First-principles data

HfNb5 (C2/m, no. 12) was studied in DFT (r2SCAN), where its minimum first-shell coordination distance d_min of Hf equals 2.955 Å and its maximum first-shell Hf–neighbour separation r_max equals 3.359 Å.
HfSe2Te2Ti (P2/m, no. 10) was studied in rVV10, where its minimum first-shell coordination distance d_min of Hf equals 2.692 Å and its maximum first-shell Hf–neighbour separation r_max equals 2.891 Å.
Hf2ZrS2Se4 (C2/m) was studied in r²SCAN+D3(BJ), where its minimum first-shell coordination distance d_min of Hf equals 2.541 Å and its maximum first-shell Hf–neighbour separation r_max equals 2.673 Å.
Hf2SSe5Sn (Cm, no. 8) was studied in r²SCAN+D3(BJ), where its minimum first-shell coordination distance d_min of Hf equals 2.518 Å and its maximum first-shell Hf–neighbour separation r_max equals 2.711 Å.